First-principles data

compound  space group  case  method  remark  result
O adatom on free-standing monolayer 2H-WSe2  -  -  rev-vdW-DF2  the same atoms are lower as another defect; not checked against measurements  binding energy of the free neutral atom to the sheet (positive if bound) 2.72 eV
Cu2O(100) with 5.6 bridging OH per nm² (a model of copper's native oxide), carrying the product of O-H* + RuO4 → O-RuO3(OH)*  -  reaction RuO3(OH)* + H2 → RuHO3* + H2O, 1.43 nm² cell, gas at 10 Pa  transition-state theory on HSE06-D3(BJ)//r2SCAN+rVV10  not checked against measurements; a higher saddle may lie on the way; a lower path may exist; a spin crossing wasn't calculated; its electronic state is in doubt; the precursor's own reaction is doubtful; with estimated vibrations  log10 of the net rate per site in s⁻¹ at 150 °C, for this reaction in the absence of competing ones -12.5; log10 of the net rate per site in s⁻¹ at 250 °C, for this reaction in the absence of competing ones -9.6; log10 of the net rate per site in s⁻¹ at 350 °C, for this reaction in the absence of competing ones -7.6; log10 of the net rate per site in s⁻¹ at 450 °C, for this reaction in the absence of competing ones -6.1
hexagonal Ru  P63/mmc  under equibiaxial tensile strain in the (10-10) plane, relaxed along the normal  DFT-PBEsol  not checked against measurements; in r2SCAN an instability sets in before the peak  ideal biaxial tensile strength σid (first peak in true stress) 46.3 GPa; biaxial engineering strain at peak stress 13.1 %
gas-phase ion-pair formation e⁻ + InCl(NEt2) → In(NEt2)⁺ + Cl⁻ + e⁻  -  -  B2GP-PLYP-D3(BJ)//ωB97X-D3(BJ)  not checked against measurements  thermodynamic threshold energy at 0 K 5.61 eV
clean a-Al2O3 surface  -  reaction Hf(NMe2)4 → Hf(NMe2)3* + NMe2* (Hf(NMe2)4 = tetrakis(dimethylamido)hafnium) at a full inhibitor layer of (dimethylamino)trimethylsilane (bound by SiMe3(NMe2) → SiC4H12N* + CH3*; 0.9 per nm²), 1.11 nm² surface unit cell  rev-vdW-DF2//r2SCAN+rVV10  not checked against measurements; an unconfirmed saddle; one patch of a glass that a learned potential made  transition-state energy referenced to the reactants at infinite separation 0.63 eV; activation energy from the adsorbed state 1.60 eV
amorphous SiO2 on amorphous InGaZnO4 (model 2)  -  Si atom (bonded to 4 O at 1.57 to 1.77 Å; 2.1 Å from the defect's centre; 5.9 Å into the amorphous SiO2 from the interface) at an O vacancy (charge +2; 4.4 Å into the amorphous SiO2 from the interface) in a stack  HSE06 ΔSCF  atoms' shifts narrowly missed their lab check; one small model of the interface; not converged with the cell's size; the frozen core made Si's shifts 12% too large in test molecules  Si 2p binding energy shift with respect to the same atom without the defect 2.46 eV
L12 ZrIr3  Pm-3m  single-crystalline, specularity parameter p = 0, average over crystal orientations  r2SCAN + SOC + a Boltzmann size-effect model  not checked against measurements; its bulk resistivity comes from a calculation that missed its lab check  line resistivity at 295 K (5 nm CD, aspect ratio 1) 29.6 micro-ohm cm; line resistivity at 295 K (10 nm CD, aspect ratio 1) 20.7 micro-ohm cm; line resistivity at 295 K (20 nm CD, aspect ratio 1) 16.1 micro-ohm cm; line resistivity at 295 K (50 nm CD, aspect ratio 1) 13.3 micro-ohm cm
polar orthorhombic (Pca21) Hf0.5Zr0.5O2 with Al on 12.5% of the cation sites, Ge on 6.25% of the cation sites and compensating vacancies on 3.12% of the O sites  -  stress-free, one quasi-random Hf13Zr13Al4Ge2O62 cell  r2SCAN+rVV10  the polar phase is strongly distorted  one third of the trace of the static dielectric tensor at fixed strain 22.9; static k value along the long a-axis at fixed strain 19.3; ε22^S (static) 23.3; εcc(0) at fixed strain, c being the polar axis 26.1
bare C54-TiSi2(001)  -  Ru atom (bonded to 6 C, and to 2 Si and 2 Ti of the surface) of intact adsorbed RuCp2, coverage 0.64 per nm²  r2SCAN ΔSCF on r2SCAN+rVV10 geometries  not checked against measurements; the thin slab distorts; the surface is metastable, as it has a lower form; partly dissociated, with a bond stretched by over 18%; less sure for a transition metal in a compound  core-level Ru 3d5/2 binding-energy shift (relative to Ru bonded to 10 C in gaseous RuCp2, after adding the adsorbate-free surface's work function) -1.88 eV; initial-state part of the Ru 3d5/2 shift (relative to Ru bonded to 10 C in gaseous RuCp2, after adding the adsorbate-free surface's work function) 0.99 eV; final-state (screening) part of the Ru 3d5/2 shift (relative to Ru bonded to 10 C in gaseous RuCp2, after adding the adsorbate-free surface's work function) -2.87 eV
N2H4/Ir(111) adsorption system  -  -  detailed balance with unit sticking on rev-vdW-DF2  this method missed its lab check on binding energies  log10(k_des/s⁻¹) at 200 °C -0.2; log10(k_des/s⁻¹) at 300 °C 2.8; log10(k_des/s⁻¹) at 400 °C 4.9
electron ionization of gaseous Fe(CO)4(NH3) with neutral loss of Fe(CO)4 to leave NH3⁺ and 2 free electrons  -  -  r2SCAN-D4//ωB97X-D3(BJ)  not checked against measurements; the double hybrid and the other functionals disagree; a ground state's spin is unsure  thermodynamic threshold energy at 0 K 11.07 eV
C15 ScIr2  -  r²SCAN geometry  r2SCAN + SOC + Boltzmann transport with a constant mean free path  the same calculation in r2SCAN missed its lab check; the lattice has imaginary phonons at 295 K in one or more functionals; the mean Hall coefficient's sign depends on the scattering that is assumed  apparent Hall density at T = 295 K based on the magnitude of the average RH 5.50 ×10²² cm⁻³; Hall mobility per nm of mean free path at 295 K 0.437 cm²/(V s)
polar orthorhombic (Pca21) ZrO2 with 6.25% Ge on the cation sites, the dopants filling adjacent cation planes in turn, normal to the b axis  -  stress-free Zr30Ge2O64 supercell, uniform polarization switching with interchange of the polar and nonpolar layers  DFT-PBEsol  not checked against measurements  polarisation switching barrier 8.1 meV per formula unit; energy offset of the reversed-polarization state from the starting state, without dopant migration 0.0 meV per formula unit; spontaneous polarization Ps (half the switched charge along c) 44.2 μC/cm²
amorphous phase of AuAl2  -  generated by melt quenching  DFT-PBEsol  a learned potential made the glass  d_min(Au–Au) 2.74 Å; separation of the closest Au–Al pair 2.43 Å; d_min(Al–Al) 2.56 Å
wurtzite GaN with 25% Ca and 12.5% Ta on the cation sublattice  -  fully relaxed, single Ga30Ca12Ta6N48 SQS, single domain  r2SCAN+rVV10  not checked against measurements  piezoelectric tensor component e31 -0.70 C m⁻²; piezoelectric tensor component e15 -0.43 C m⁻²; e31,f -0.85 C m⁻²
initially bare monoclinic HfO2(-111), after adsorbing 3.1 HCl per nm²  -  1.31 nm² cell  r2SCAN+rVV10  a rebuilt layer, which a real surface needn't reach; from a provisional projection  mean ICOHP per Cl-Hf bond, added Cl with 1 Hf neighbors -4.23 eV; ICOBI bond index of the Cl–Hf bonds, averaged over added Cl with Hf coordination number 1 0.65
elementary step O2* → 2O* on Rh(111) in the presence of 1.3 acac* per nm²  -  1.57 nm² cell, acac: acetylacetonate  r2SCAN+rVV10//rev-vdW-DF2  the same calculation in rev-vdW-DF2 missed its lab check on clean surfaces' barriers; the slab's lower magnetic state isn't used  barrier height from the adsorbed reactant to the transition state 0.12 eV; transition-state energy relative to the separately adsorbed products 2.95 eV
hexagonal Si3N4  P63/m  β-Si3N4 structure, uniaxial compression along [2-1-10], all other stress components relaxed  DFT (r2SCAN)  the structure may change to another form before the highest stress; past the peak, where the crystal may have given way  σ_true (compression positive) at compressive strain ε = 26% 25.5 GPa
bixbyite Y2O3  -  point defect C_Y, substitutional on Wyckoff letter d (multiplicity 24), surrounded by 6 oxygen atoms averaging 2.28 Å away  hybrid DFT (HSE06)  a charge may not be stable; this method missed its lab check on levels  300 K emission peak width (FWHM) for capture of a VBM hole by the -2 charge state 0.93 eV
Al(CH3CH(CH2)CH3)(CH3) surface species on γ-TiAl(110) cut so that Al forms the outermost layer  -  -  r2SCAN+rVV10//rev-vdW-DF2  the same calculation in rev-vdW-DF2 missed its lab check; some starts fell apart, so it may be short-lived; the slab's lower magnetic state isn't used  E_form (ref. Al(s), CH4(g), H2(g)) 2.37 eV
the reaction CH2CC* → CHCC* + H* on Ni/Si-terminated NiSi(111)  -  -  harmonic transition-state theory on r2SCAN+rVV10//rev-vdW-DF2  the same calculation in rev-vdW-DF2 missed its lab check on barriers  log10 k_fwd (s⁻¹) at 200 °C 6.3; log10 k_fwd (s⁻¹) at 300 °C 7.5; log10 k_fwd (s⁻¹) at 400 °C 8.4; log10 of the reverse rate constant in s⁻¹ at 300 °C, per site at unit coverages 2.7
HF2⁻-mediated Y–O bond scission in the Y2O3 model cluster YCl2(H2O)-OY(OH)2(H2O) in water  -  3 added explicit waters, c(etchant) = 1 mol/L, via initial addition of the new group to the metal  ωB97M-V/SMD//B3LYP-D4  this method missed its lab check; includes the metal's uptake of water; the metal may hold too few waters; forms with a further bridge, which can be much lower, were left out  ΔE_elec of the reactant complex vs. separated reactants -199.7 kJ/mol; electronic energy of the first saddle point (Y–F bond formation) measured from the separated reactants -189.1 kJ/mol; ΔE_elec of Int1 (incoming non-aqua ligand coordinated to the metal, bond not yet cleaved) relative to infinitely separated reactants -234.2 kJ/mol; electronic energy of TS2 (Y–F bond formation) relative to separated reactants -197.5 kJ/mol; Eel(INT2) − Eel(separated reactants) with the bond intact and a new non-H2O ligand on the metal -251.0 kJ/mol; electronic energy of TS3 (2 H transfers) relative to the separated reactants -197.5 kJ/mol
dissociative electron attachment to gas-phase SiF2(NiPr2) yielding F⁻ and SiF(NiPr2)  -  -  r2SCAN-D4//ωB97X-D3(BJ)  not checked against measurements  thermodynamic threshold energy at 0 K 1.47 eV
polar orthorhombic (Pca21) Hf0.5Zr0.5O2 with uncompensated vacancies on 3.12% of the O sites  -  (111) film at 0% biaxial strain, one quasi-random Hf16Zr16O62 cell, single domain, axis 1 the long one and 3 along the polarization as counted from fluorite  r2SCAN+rVV10  -  clamped-ion term e33^(0) 0.65 C m⁻²; e33 − e33^(0), with e33^(0) the clamped-ion term -2.49 C m⁻²; unrelaxed-ion elastic constant C33 420 GPa
gas-phase dissociative ionization e⁻ + Mg(OH)(OEt) → Mg(OH) + OEt⁺ (rearranged) + 2 e⁻  -  -  r2SCAN-D4//ωB97X-D3(BJ)  not checked against measurements  thermodynamic threshold energy at 0 K 10.18 eV
gas-phase dissociative ionization e⁻ + LaCl3(SMe2) → LaCl2(SMe2) + Cl⁺ + 2 e⁻  -  -  PBE0-D3(BJ)//ωB97X-D3(BJ)  not checked against measurements  thermodynamic threshold energy at 0 K 18.49 eV
reaction Mo(N(CH3)2)4* → Mo(CH3NCH2)(N(CH3)2)3* + H* on Mo(110) precovered with 3.4 C2H5 per nm²  -  1.75 nm² surface supercell  r2SCAN+rVV10//rev-vdW-DF2  the same calculation in rev-vdW-DF2 missed its lab check on clean surfaces' barriers  barrier height from the adsorbed reactant to the transition state 0.49 eV; transition-state energy relative to the gas-phase reactant -2.18 eV; coverage-induced shift of the transition-state energy from its clean-surface value, both relative to the gas phase 1.79 eV
a-HfO2 between ruthenium (0001) contacts  -  mean line of the regular Ru atoms inside the electrode in a stack  LAK ΔSCF on r2SCAN geometries  one small model of the interface; the stack has a lower, rebuilt form  EB^F(Ru 3d, solid) − EB^V(Ru 3d, RuO4 gas) -15.24 eV
InGaZnO4 in a low-density amorphous state at 4.75 g/cm³  -  Zn atom (neighbours O at 1.94, 1.96 and 1.98 Å; H at 1.64 Å; nearest metal Zn at 2.85 Å; 1.64 Å from the defect) at interstitial H (charge -1; as H on metal; nearest metals Zn at 1.6 Å, In at 2.1 Å, Zn at 2.1 Å, Ga at 3.0 Å and In at 3.2 Å)  HSE06 on r2SCAN geometries  such values missed their lab check; a learned potential made the glass; usually not the lowest form at this charge  nuclear quadrupole coupling constant C_Q of ⁶⁷Zn 18.2 MHz; quadrupolar asymmetry 0.86
H-Ge(111) surface with each top Ge atom singly terminated  -  etch step (*Ge)3GeH + HF(g) + NH3(g) → (*Ge)3GeF + H2(g) + NH3(g) (HF replacing H, with NH3 as the proton's relay), 1.25 nm² supercell  HSE06-D3(BJ)//r2SCAN+rVV10 with a ωB97M-V cluster correction  not checked against measurements  combined adsorption energy E_ads of both molecules in the pre-reaction complex (negative if favourable) -0.77 eV; ΣE(isolated products) − ΣE(isolated reactants) -0.31 eV; final-state energy relative to the separated reactants (products still adsorbed) -0.59 eV; energy required to desorb both gaseous products 0.28 eV
gas-phase reaction HfI4 + SiH(OSiH3)3 → Hf(Si(OSiH3)3)I3 + HI  -  second reactant: a molecular model of a hydride; surface modeled: silica  transition-state theory with Eckart tunneling on PW6B95-D3(BJ)//ωB97X-D3(BJ)  not checked against measurements; another of the model's groups binds in the highest saddle, which may lie too low  log10 of the high-pressure-limit rate constant (cm³ molecule⁻¹ s⁻¹) at 100 °C -38.6; log10 of the high-pressure-limit rate constant (cm³ molecule⁻¹ s⁻¹) at 200 °C -33.7; log10 of the high-pressure-limit rate constant (cm³ molecule⁻¹ s⁻¹) at 300 °C -30.4; log10 of the high-pressure-limit rate constant (cm³ molecule⁻¹ s⁻¹) at 400 °C -28.1
tetragonal (P42/nmc) Hf0.5Zr0.5O2 with Sc on 6.25% of the cation sites, compensating vacancies on 1.56% of the O sites and uncompensated vacancies on 1.56% of the O sites  -  stress-free, one quasi-random Hf15Zr15Sc2O62 cell  r2SCAN+rVV10  -  average AIM (Bader) charge of Sc 2.12 e; average AIM (Bader) charge of Hf 2.73 e; average AIM (Bader) charge of Zr 2.62 e; average AIM (Bader) charge of O -1.36 e